{"formula": "normal spinel magnesium aluminate", "case": "carbon-on-magnesium substitution (C_Mg)", "xc": "DFT-r2SCAN", "shortest C–O bond length, q = +2 [Å]": 1.31, "off-center displacement of C (charge state +2) [Å]": 0.64, "shortest C–O bond length, q = 0 [Å]": 1.37, "off-center displacement of C (charge state 0) [Å]": 1.23, "shortest C–O bond length, q = -1 [Å]": 1.23, "off-center displacement of C (charge state -1) [Å]": 1.48}
{"formula": "a-InGaZnO4 (low density, 5.24 g/cc)", "case": "O atom (bonded to 2 Ga and 1 Zn at 1.84 to 1.92 Å), defect-free, quenched sample 6", "xc": "HSE06 on r2SCAN geometries", "remark": "such values missed their lab check; a learned potential made the glass", "¹⁷O NMR quadrupolar coupling parameter C_Q [MHz]": 4.50}
{"formula": "amorphous gallium-zinc oxide (2:1 Ga:Zn)", "case": "Zn atom (bonded to 4 O; 2.66 Å from the defect) at interstitial H (charge -1; as a hydroxyl; nearest metals Zn at 2.6 Å, Zn at 2.6 Å, Zn at 2.6 Å, Zn at 2.7 Å and Zn at 2.7 Å)", "xc": "DFT-r2SCAN", "remark": "such values missed their lab check; a learned potential made the glass; metals trap two of the electrons, and in HSE06 such forms are almost never as stable as charge +1; includes a lasting rearrangement of the glass", "⁶⁷Zn NQCC (C_Q) [MHz]": 16.1, "electric field gradient asymmetry parameter": 0.64}
{"formula": "Ta2N", "sg": "P-31m", "case": "r2SCAN structure", "xc": "DFT-PBEsol", "Sharvin conductance per unit area through the (0001) plane [×10¹⁵ S/m²]": 0.630, "Sharvin conductance per unit area through the (10-10) plane [×10¹⁵ S/m²]": 0.368, "Sharvin conductance per unit area through the (11-20) plane [×10¹⁵ S/m²]": 0.378, "Sharvin conductance per unit area through the (10-11) plane [×10¹⁵ S/m²]": 0.498}
{"formula": "scission of CH2CH* into CH2C* and H* on the (011) face of IrSi terminated by Si (axes b < a < c)", "xc": "optB88-vdW//rev-vdW-DF2", "remark": "the same calculation in rev-vdW-DF2 missed its lab check", "E_TS − E_IS, with the adsorbed reactant as initial state [eV]": 1.36}
{"formula": "(2×1) Si(100) with one chlorine atom chemisorbed on each atom of the surface dimers", "case": "etch step (*Si)2(*SiCl)Si• + XeF2(g) → (*Si)2(*SiCl)SiF + XeF(g) (the dangling bond taking F from XeF2), 1.18 nm² cell", "xc": "HSE06-D3(BJ)//r2SCAN+rVV10 with a CCSD(T) cluster correction", "remark": "this method missed its lab check on barriers; no saddle was found; semilocal DFT tends to lower or remove radicals' barriers", "overall E_a (max. rise from any state to a later one, incl. desorption) [eV]": 0.18}
{"formula": "InP (indium phosphide)", "case": "hafnium-on-indium substitution (Hf_In), charge +1", "xc": "DFT-r2SCAN", "shortest Hf–P distance around Hf (×4) [Å]": 2.51, "Hf–P stretching force constant for the 4 nearest P neighbors [eV/Å²]": 8.1}
{"formula": "aqueous cleavage of the Al-O bond of [Al(OH)3-OSi(OH)3]⁻ (a cluster model of a silicate of Al) by H2O2 (keeping its O-O bond)", "case": "3 further explicit waters, etchant at 1 mol/L, a path on which the metal first binds the new group", "xc": "ωB97M-V/C-PCM//B3LYP-D4", "remark": "this method missed its lab check; includes the metal's uptake of water; the metal may hold too few waters; forms with a further bridge, which can be much lower, were left out", "complexation free energy at 25 °C (reactant complex minus separated reactants) [kJ/mol]": -12.0, "Gibbs free energy of the first transition state (Al-O bond formation and 3 H transfers) relative to the separated reactants at 25 °C [kJ/mol]": 74.7, "Gibbs energy change at 25 °C from the separated reactants to the first intermediate (bond uncleaved, metal bearing a new group other than water) [kJ/mol]": -3.5, "Gibbs energy ΔG at 25 °C of transition state 2 (2 hydrogen transfers) referenced to infinitely separated reactants [kJ/mol]": 61.9, "G_rel of intermediate 2 after coordination of a new non-water ligand to the metal and before bond cleavage (25 °C, reference: separated reactants) [kJ/mol]": 42.3, "relative free energy of the product complex (PC) at 25 °C, with the sum of the isolated reactants set to zero [kJ/mol]": 19.3}
{"formula": "Ar + Y system (two neutral atoms in free space)", "case": "lowest electronic state found, the interaction energy over the bare nuclei's repulsion", "xc": "scalar-relativistic r2SCAN", "remark": "not checked against measurements", "screening function Φ(R = 1.2 Å)": 0.00772, "screening function Φ(R = 1.3 Å)": 0.00583, "screening function Φ(R = 1.4 Å)": 0.00440, "screening function Φ(R = 1.5 Å)": 0.00332, "screening function Φ(R = 1.6 Å)": 0.00249, "screening function Φ(R = 1.8 Å)": 0.00137}
{"formula": "CH3CH(CH3)NH_ads → CH3CH(CH3)N_ads + H_ads on silicon-terminated NiSi2(111)", "xc": "RPBE//rev-vdW-DF2", "E_TS − E_IS, with the adsorbed reactant as initial state [eV]": 1.90}
{"formula": "polar orthorhombic (Pca21) ZrO2 with Y on 6.25% of the cation sites and compensating vacancies on 1.56% of the O sites", "case": "(111) film at -2% biaxial strain, one quasi-random Zr30Y2O63 cell", "xc": "DFT-PBEsol", "remark": "not checked against measurements", "mean strain-clamped static permittivity, electronic plus ionic": 25.7, "film k value (static, out-of-plane, fixed strain)": 26.2, "mean optical dielectric constant": 5.42, "κ along the long axis a (static, fixed strain)": 21.4, "ε_22^S (static)": 26.7, "static k value along the polar c axis at fixed strain": 29.1}
{"formula": "α-quartz silica", "case": "nitrogen-carbon pair (N_O–C_Si), charge -1, C1 symmetry, local vibrational mode: the 3rd highest of 4, in a phonon gap", "xc": "RPBE at r2SCAN's lattice", "remark": "its lab check passed, but had no case like this; the structure may be metastable in r2SCAN", "wave number within the harmonic approximation [1/cm]": 945}